Computed values

Task: estimate the r²SCAN result for tetragonal Co5 Pt2 Rh1 (space group I4mm, No. 107).
Answer: smallest cobalt–cobalt separation d_min 2.40 Å, Co–Rh nearest-neighbor distance 2.56 Å and Co–Pt nearest-neighbor distance 2.59 Å

Task: estimate the r²SCAN result for ThPa2O7 (space group R-3m).
Answer: Pa–O nearest-neighbor distance 2.09 Å and Th–O nearest-neighbor distance 2.40 Å

Q: What does r2SCAN+rVV10 give for KPdH2Cl8 (space group P-1)?
A: The H–Cl nearest-neighbor distance is 1.32 Å, the Pd–Cl nearest-neighbor distance is 2.32 Å and the K–Cl nearest-neighbor distance is 3.14 Å.

Task: estimate the r²SCAN result for Cs2RbSrF5 (space group Immm).
Answer: Sr–F nearest-neighbor distance 2.32 Å, Cs–F nearest-neighbor distance 2.86 Å and Rb–F nearest-neighbor distance 3.35 Å

Q: What does r²SCAN give for trigonal Al1 Ge1 V1 (space group P3212, No. 153)?
A: The V–Ge nearest-neighbor distance is 2.59 Å and the Al–Ge nearest-neighbor distance is 2.61 Å.

Q: What does r²SCAN give for tetragonal Ca1 Ga1 O1 Sc2 (space group P4/mmm, No. 123)?
A: The Sc–O nearest-neighbor distance is 2.20 Å, the Ca–O nearest-neighbor distance is 2.30 Å and the Ca–Ga nearest-neighbor distance is 3.11 Å.

Task: estimate the r²SCAN result for monoclinic Cu2 Pd7 Zn2 (space group C2/m, No. 12).
Answer: Pd–Zn nearest-neighbor distance 2.52 Å and Pd–Cu nearest-neighbor distance 2.56 Å

Q: What does r²SCAN give for cubic Laves phase cerium dialuminide?
A: The smallest aluminum–aluminum separation d_min is 2.83 Å and the Ce–Al nearest-neighbor distance is 3.31 Å.

Task: estimate the r²SCAN result for P21/c clinopyroxene LiScSi2O6.
Answer: Si–O nearest-neighbor distance 1.60 Å, Sc–O nearest-neighbor distance 2.00 Å and Li–O nearest-neighbor distance 2.05 Å

Q: What does r²SCAN give for tetragonal Ir1 Rh4 Ta5 (space group P4/mmm, No. 123)?
A: The Ta–Rh nearest-neighbor distance is 2.78 Å and the Ta–Ir nearest-neighbor distance is 2.79 Å.

Task: estimate the r²SCAN result for LiGdYbS3 (space group C2/m).
Answer: Li–S nearest-neighbor distance 2.41 Å, Gd–S nearest-neighbor distance 2.72 Å and Yb–S nearest-neighbor distance 2.86 Å

Task: estimate the r²SCAN result for hexagonal Al9 Ba1 Ir1 (space group P63/mmc, No. 194).
Answer: Ir–Al nearest-neighbor distance 2.54 Å and Ba–Al nearest-neighbor distance 3.41 Å